Ca<sub>4</sub>Au<sub>5</sub>In (space group P4/mmm, No. 123) | r²SCAN | unscreened free-electron (Drude) plasma energy 5.50 eV | lowest of the three principal unscreened plasma energies 4.48 eV | lowest plasmon excitation energy 10.95 eV | −ε<sub>1</sub>/ε<sub>2</sub> at 633 nm 0.90 | solar absorptance α<sub>s</sub> (opaque) 28 % | daylight transmission at 10 nm thickness 40 %